[r2SCAN, for one domain at 0 K] monoclinic KNa₅(PO₄)₂ (P2₁): size of the longitudinal piezoelectric coefficient d along c = 0.0 pC/N
[Boltzmann equation in the hybrid HSE06] zircon ScVO₄, temperature: 300: mean lattice thermal conductivity at 300 K by the Boltzmann equation in HSE06 = 3.57 W/(m K), lattice thermal conductivity in HSE06 at 300 K in the worst direction = 3.50 W/(m K), ratio of the best direction's lattice thermal conductivity to the worst's at 300 K by the Boltzmann equation in HSE06 = 1.02, mean width of the phonons, as a share of their frequency, at 300 K by the Boltzmann equation in HSE06 = 4.35 %, share of the lattice thermal conductivity that is tunnelling between modes at 300 K by the Boltzmann equation in HSE06 = 21.47 %
[DFT-HSE06] tetragonal MgGeAs₂ (P4̄m2): theoretical least direct gap = 0.26 eV
[r2SCAN+U] orthorhombic CaV₄O₁₀ (Pmm2): density = 3.45 g/cm³, energy above competing phases = 39 meV/atom
[DFT-r2SCAN] cubic LiCu₂Ge (Fm3̄m): shear modulus = 46 GPa, Young's modulus = 121 GPa
[at 0 K, r2SCAN] monoclinic LaNbO₄ (P2₁): largest clamped Pockels coefficient r = 15.00 pm/V, clamped n³r in the best direction = 169.4 pm/V, largest clamped n³r over the permittivity along the field = 3.97 pm/V
[DFT-HSE06] orthorhombic TlCu₂SbS₄ (Ama2): theoretical least direct gap = 2.01 eV, theoretical band gap with spin-orbit coupling = 1.98 eV, density = 4.98 g/cm³, energy above competing phases = 29 meV/atom
[DFT-PBEsol] tetragonal LiCa₃La₃Mg₆Au₈Te₆ (P4/nmm): shear modulus = 26 GPa, Young's modulus = 67 GPa
[revTPSS] rhombohedral Sc₆Se₃S₄ (R3): volume = 19.7 Å³/atom
[r2SCAN+U] Na5Mn2AlF12 (P21/c), (102) surface: surface energy = 0.56 J/m2
[DFT-r2SCAN] trigonal Mo₄N₂H (P3̄m1): magnetic moment = 0.00 μB/atom
[DFT-r2SCAN] Ba4Mo6O19 (I23), (211) surface (remark: may be polar): surface energy = 0.73 J/m2
[DFT-r2SCAN] cubic Ga₃S₄ (Fd3̄m): density = 4.19 g/cm³, energy above competing phases = 189 meV/atom, cohesive energy = 3.52 eV/atom, states at Fermi level = 0.24 per eV per atom
[r2SCAN+U] triclinic V₂Mo₂O₁₁ (P1): static dielectric constant = 18.7
[r2SCAN+rVV10] monoclinic RaHfSe₃ (C2/m): magnetic moment = 0.00 μB/atom
[DFT-r2SCAN] orthorhombic W₅O₁₄ (Cmmm): magnetic moment = 0.00 μB/atom
[phonons alone in PBEsol, with the spins held in order, at 300 K] TiMn2Co6Si3 (Immm): phonon-limited resistivity at 300 K = 35.28 μΩ cm, phonon-limited mean free path of electrons at 300 K = 7.9 nm
[DFT-r2SCAN] pyrite-type PbO₂ (Pa3̄), (311)-oriented surface: ionization potential = 6.73 eV
[DFT-r2SCAN] K3AgWMo3O12 (R-3m): magnetic moment = 0.00 μB/atom
[r2SCAN+rVV10] HfIrAs (Pnma): density = 15.26 g/cm³, energy above competing phases = 95 meV/atom, cohesive energy = 6.69 eV/atom, states at Fermi level = 0.12 per eV per atom
[DFT-PBEsol] monoclinic CrTiO₂N (Cc): largest atomic moment = 1.90 μB, magnetisation = 0.00 T, lead of parallel spins over the best other order = -74 meV per magnetic atom
[DFT-r2SCAN] tetragonal Bi₈SiF₆ (I4mm), (114)-oriented surface (remark: perhaps lowered by a distortion): surface energy = 0.02 J/m2
[r2SCAN+rVV10] tetragonal SiTe₄ (P4̄), (001)-oriented surface: ionization potential = 4.98 eV
[DFT-r2SCAN] cubic NbW₃ (Fm3̄m): spin polarisation of the current, negative for the minority spin = 0.00 %, lowest plasma frequency of any direction = 6.99 eV, highest plasma frequency of any direction = 6.99 eV, resistivity times mean free path = 9.5 10⁻¹⁶ Ω m², resistivity times mean free path, along the best axis = 9.5 10⁻¹⁶ Ω m², resistivity times mean free path, along the worst axis = 9.5 10⁻¹⁶ Ω m²